DFT results

PBEsol ΔSCF on r²SCAN+rVV10 geometries run on amorphous SiO2 with 4.1 F per nm², C atom (in C4H12HfO4; bonded to 3 H and O; C-O 1.45 Å) of reacted Hf(OMe)4 (split into C3H9HfO3 (on O) and CH3O (on Si)), coverage 0.69 per nm² (remark: not checked against measurements; one small patch, and a learned potential made the glass; the surface is metastable, as it has a lower form; other products may be lower) finished: C 1s binding energy shift relative to C bonded to 3 H and O in gas-phase Hf(OMe)4 = 0.14 eV
HSE06 ΔSCF on r²SCAN geometries run on alpha-Al₂O₃, C_Al-Oᵢ complex, charge -1, atom: C with 3 O at 1.17 to 1.41 Å, part of the defect (remark: such values missed their lab check) finished: C 1s core-level binding energy shift relative to substitutional C on the Al site in charge state +1 = -3.04 eV